r²SCAN+rVV10 gives a free-standing (111) film of 5 cation layers cut from polar orthorhombic (Pca21) HfO2 (polar axis c, with 3 HCl taken up on each face per 45 Å² cell) (remark: not checked against measurements; includes the effect of the field from its faces' net charge) an excess stress per surface in the direction of the 7.11 Å cell edge (positive values tensile) of -1.64 N/m and an absolute excess shear stress per surface along the 7.11 Å lattice vector of 0.95 N/m.